Q: What does r2SCAN on HSE06 geometries give for a substitutional Au dopant (Au_Ge) in diamond-cubic Ge [Fd-3m] (at the measured lattice, charge -2, spin 1/2, about Cs symmetry, nucleus: Ge with 4 Ge at 2.45 to 2.46 Å, 7.94 Å from the atom with the most spin, mean of 2 alike) (remark: sensitive to the k-mesh)?
A: The net spin on the atom (in its Voronoi cell) is 0.024 electrons.

Q: What does HSE06 give for a Sb-on-Y substitution (Sb_Y) in bixbyite Y2O3 (on the Y site with 6 O neighbours at a mean 2.28 Å, net spin 1 μB at charge -3 and 0 μB at charge -4) (remark: it has rearranged away from the named sites; one charge is never the lowest (negative U); the same atoms are lower as another defect; such values missed their lab check)?
A: The relaxation energy (charge -3, from the geometry of charge -4) is 1.00 eV, the Huang Rhys factor (charge -3, from the geometry of charge -4) is 34, the effective phonon energy (charge -3, along the -3/-4 configuration coordinate) is 24 meV, the relaxation energy (charge -4, from the geometry of charge -3) is 1.06 eV, the Huang Rhys factor (charge -4, from the geometry of charge -3) is 33 and the effective phonon energy (charge -4, along the -3/-4 configuration coordinate) is 27 meV.